First-principles data

Compound	System	Functional	Remark	N_s↑ − N_s↓ in the atom's PAW sphere [electrons]	p spin population ρ_p inside the atom's PAW sphere [electrons]	d-orbital spin population in the atom's PAW sphere [electrons]
amorphous In-Ga-Zn-O (In:Ga:Zn = 1:1:4)	Zn atom (neighbours O at 1.90, 1.97, 2.05 and 2.06 Å; H at 1.78 Å; nearest metal Zn at 2.96 Å; 1.78 Å from the defect) at interstitial H (charge 0; as H on metal; nearest metals Zn at 1.8 Å, Zn at 1.8 Å, Ga at 3.1 Å, In at 3.1 Å and Zn at 3.2 Å)	HSE06 on r²SCAN geometries	a learned potential made the glass; the structure isn't a minimum in HSE06; this form is never the stable one in HSE06	-0.013	0.003	0.066